Simulation summary

Q: What does PBE+D3 give for antimony at the tellurium position (SbTe) in ordered GaTe$_{0.25}$Se$_{0.75}$ [P3m1] (site fraction 1/4) (remark: doubtful)?
A: The total magnetization of the cell is 0.333 Bohr magnetons and the maximum spin magnetic moment on a single atom is 0.130 Bohr magnetons.

Q: What does optB88-vdW give for Cd substituting for Fe in CrFeO3 [R-3] (1 in 8)?
A: The total magnetization of the cell is 12 Bohr magnetons and the maximum spin magnetic moment on a single atom is 3.750 Bohr magnetons.

Q: What does HSE06 give for a neutral rubidium monovacancy (VRb) in AuRbSe [Cmcm] (biaxially strained by +1.5% in the (001) plane, cell of 24 atoms) (remark: doubtful)?
A: The total magnetization of the cell is 0.044 Bohr magnetons and the maximum spin magnetic moment on a single atom is 0.010 Bohr magnetons.

Task: estimate the PBEsol+D3(BJ) result for lead at the gallium position (PbGa) in AlGaInN$_{3}$ [P3m1] (site fraction 1/4) (remark: doubtful).
Answer: total magnetization of the cell 0.110 Bohr magnetons and maximum spin magnetic moment on a single atom 0.021 Bohr magnetons